DFT results

Compound & Symmetry & Method & Result \\
\hline
Mg6AgIn & P-6m2, No. 187 & DFT-r2SCAN & ⟨V_Bader⟩(Mg) 9.4 Å^3; ⟨V_Bader⟩(Ag) 55.1 Å^3; ⟨V_Bader⟩(In) 55.7 Å^3 \\
Ni8RhSe8 & Fm-3m & DFT-r2SCAN & volume magnetization μ_0M 0.099 T; spin polarization at E_F 43 % \\
Cs2CrVBr6 & C2/m, No. 12 & r²SCAN+U+rVV10 & magnetization M 0.00 μB per atom \\
MgCr2Te4 & Fd-3m, No. 227 & r²SCAN+rVV10 & average partial charge on magnesium by Bader partitioning 1.59 e; average partial charge on chromium by Bader partitioning 1.06 e; average partial charge on tellurium by Bader partitioning -0.93 e \\
CuCrTiSe4 & Imma & DFT-r2SCAN & volume 20.5 Å3/atom \\
RaSi2O2N2 & Pbcn, No. 60 & DFT-r2SCAN & magnitude of the O quadrupole coupling constant 2.06 MHz; frequency of the uppermost O NQR line 0.604 MHz; zz component of the N electric-field-gradient tensor in its principal axis system -3.85 ×10²¹ V/m²; η of the EFG at N 0.08; magnitude of the N quadrupole coupling constant 1.90 MHz; frequency of the uppermost N NQR line 1.47 MHz \\
V6WFe5 & Immm, No. 71 & DFT-r2SCAN & V–Fe nearest-neighbor distance 2.53 angstrom; V–W nearest-neighbor distance 2.58 angstrom \\
Sr2Au6Sn3 & P-62m & DFT-r2SCAN & interband contribution to ε_2 at 0.5 eV 70; interband contribution to ε_2 at 0.75 eV 45; interband contribution to ε_2 at 1 eV 40; interband contribution to ε_2 at 1.25 eV 26; interband contribution to ε_2 at 1.5 eV 26; interband contribution to ε_2 at 2 eV 17 \\